formula	functional	lg(k_fwd/s⁻¹) at 200 °C	lg(k_fwd/s⁻¹) at 300 °C	lg(k_fwd/s⁻¹) at 400 °C	log10 of the reverse rate coefficient in s⁻¹ per surface site at 300 °C, for unit coverages of the reacting species
scission of surface-bound CH2C(C)O into surface-bound CH2 and CCO on Ru(0001)	harmonic transition-state theory on RPBE//rev-vdW-DF2	10.3	10.9	11.3	4.3